formula & space group & system & method & remark & result \\
\hline
wurtzite CdS & P6$_{3}$mc, #186 & substitutional Li impurity at the Cd site (LiCd) & DD-RSH-CAM & - & distance from the Li atom to its nearest neighbour, S (charge +1) 2.29 Å; displacement of the Li atom from the lattice site (charge +1) 0.46 Å \\
tungstenite (WS$_{2}$) & P6$_{3}$/mmc, #194 & substitutional Li impurity at the W site (LiW) & HSE06 hybrid DFT & this charge state isn't settled & distance from the Li atom to its nearest neighbour, S (charge -4) 2.42 Å; displacement of the Li atom from the lattice site (charge -4) 0.03 Å \\